First-principles data

* interphase-boundary diffusion of F along coincidence-matched W(110)/N-terminated TiN(111), 14:13 heterointerface supercell, azimuthal angle 0.8°, misfit strain of 0.8% and -2.2% accommodated in TiN: r2SCAN meta-GGA (remark: this method missed its lab check; an idealized interface) migration barrier of the pair of substitutional F and a vacancy on W sites (along [-111]) 2.57 eV, migration barrier of the pair of substitutional F and a vacancy on W sites (along [1-12]) 2.57 eV